Calculated properties

anatase (titania), under +3% shear between [001] and [100] / DD-r2SCANH / computed smallest direct gap 4.295 eV [measured: unstrained TiO2 (anatase, I41/amd): smallest direct gap = 3.5 eV]
Ca4N2ClI (space group R-3m), biaxially strained by +1.2% in the (11-20) plane / GAM / energy relative to the unstrained cell 1.764 meV/atom / mean in-plane stress, positive in tension 1.220 GPa
YMgNS (space group R-3m) / rVV10 / formation energy -1.30 eV/atom
AlWCN (space group P3m1) / PET-OMat-S (machine-learned potential) / lowest optical phonon at the zone centre (negative if imaginary) 114.6 cm⁻¹
aluminum monoxycarbide (space group R-3m) / WC (remark: doubtful: it includes the strain energy of another functional's geometry) / energy relative to the P-4m2 structure -40.66 meV/atom
YCuAs (space group P63/mmc) / TM / density of states within about 0.2 eV of the Fermi level 0.580 states/eV per atom
Mg6SeSTe4 (space group C2/m) / r2SCAN+rVV10 / hole mass (harmonic mean over directions) 0.372 m_e
CsKIn2Pb2 (space group P4mm) / DFT (r2SCAN) / lattice constant a 4.980 Å / lattice constant c 9.306 Å / density 5.872 g/cm³ / mean distance to the nearest neighbour 3.314 Å / shortest distance from In to its first shell of neighbours 3.103 Å / longest distance from In to its first shell of neighbours 3.132 Å
Ti6PdSn (space group Pm-3) / hybrid DFT (HSE06) (remark: without LO-TO splitting) / highest zone-center phonon 349 cm-1
MoN2 (space group P63/mmc), +1.6% uniaxial strain along [1-100] / PBEsol on HSE06 bands + spin-orbit coupling / hole mobility at 300 K (mean over directions) 5869 cm²/(V s) / hole mobility at 300 K (along the stress) 5679 cm²/(V s) / hole mobility at 300 K (across the stress, on average) 5964 cm²/(V s)
Ca2Ga2O5 (space group Ima2) / TM (remark: doubtful: the cell isn't fully relaxed) / formation energy -2.49 eV/atom
I2Br (space group C2), uniaxially strained by +3% along [010] / rVV10 / energy relative to the unstrained cell 0.268 meV/atom / uniaxial stress, positive in tension 0.082 GPa
CaPd2AsP3 (space group Imm2), +1.2% biaxial strain in the (001) plane / DFT-PBEsol / lowest optical phonon at the zone centre (negative if imaginary) 34.75 cm⁻¹
AgScGeO4 (space group I-4), in the unit cell of AgAlGeO4 / DFT (r2SCAN) / static dielectric constant 7.6
MgZn2O3 (space group I-4m2), biaxially strained by -2.25% in the (110) plane / DFT (r2SCAN) / energy relative to the unstrained cell 4.361 meV/atom / mean in-plane stress, positive in tension -2.668 GPa
K2NiF4-type barium orthostannate, uniaxially strained by +1% along [001] / DFT (r2SCAN) / energy relative to the unstrained cell 0.727 meV/atom / uniaxial stress, positive in tension 1.527 GPa